Simulation summary

## near-interface Si_C defect in SiO2/4H-SiC(11-20), site coordinated to 4 Si in the 4H-SiC layer, at a distance of 2.0 Å from interface 1
TASK results
remark: one site in one model; includes a wider rearrangement of the stack; the same calculation in HSE06 missed its lab check
+2/+1 trap level above the valence band edge of 4H-SiC: 0.44 eV
+1/0 trap level above the valence band edge of 4H-SiC: 0.32 eV

## O interstitial near the Al2O3/4H-SiC(0001) interface, 0.4 Å into the amorphous Al2O3 from interface 2, the C face, (000-1), of 4H-SiC against Al2O3, bonded to 1 C + 2 Si at charge +2, bonded to 1 Al + 1 C at charge -2
HISS results
remark: one site in one model; its depth differs with its charge; the same calculation in HSE06 missed its lab check
+2/0 trap level above the valence band edge of 4H-SiC: 0.39 eV